{"compound": "selenium", "space_group": "Pmma", "system": "+2.4% equibiaxial strain in (100), other strain components zero", "method": "r²SCAN+D4", "remark": "doubtful", "mean Fermi speed [10⁵ m/s]": 11.11}
{"compound": "Hg2SSe", "space_group": "P-4m2", "method": "Stillinger-Weber (force field)", "remark": "without LO-TO splitting", "highest-frequency Γ mode without LO–TO splitting [cm-1]": 338}